DFT results

Ta<sub>5</sub>VMo<sub>4</sub> [P4/mmm, #123], (110) face, 6.8 Å thick film | r2SCAN | average nearest-neighbor distance ⟨d<sub>NN</sub>⟩ 2.724 angstrom | distance between the top and bottom atomic planes of the slab 4.526 angstrom | minimum distance between any two atoms 2.653 angstrom
Ti<sub>3</sub>Nb<sub>3</sub>GeSi<sub>2</sub> [P-62m, #189], (10-10) face, 5.9 Å thick film | MACE-MPA-0 (machine-learned potential) | E<sub>surf</sub> 2.38 J m⁻²
Ca<sub>2</sub>Zn<sub>3</sub>In [Cm, #8], (010) face, 6.8 Å thick film | r2SCAN | electron work function 3.68 eV
Hf<sub>3</sub>TiS<sub>4</sub>Se<sub>4</sub> [Pm, #6], two-dimensional structure, 1 ML | HSE06+D3 | computed VBM–CBM gap 1.08 eV
GeSiO4 [P-421m], (001) surface, 5.6 Å film | PBE0@PBE | conduction band minimum below the vacuum level 4.09 eV
Ca<sub>4</sub>AuSnN<sub>2</sub> [Amm2, #38], (010) face, 3.5 Å thick film | HSEsol | computed VBM–CBM gap 0.00 eV
HfSn2S2Se4 [C2/m], sheet, 1 layer | LDA | ionization potential 5.97 eV
Tl<sub>5</sub>BiTe<sub>4</sub> [C2/m, #12], (110) face, 8.8 Å thick film | HSE06 | E<sub>surf</sub> 0.18 J m⁻²